When Ce substituting for Si (4-fold site) in GeSi5N8 (space group R-3m) (1 in 20) is calculated with PBE (remark: doubtful), the substitution energy is 1.7 eV.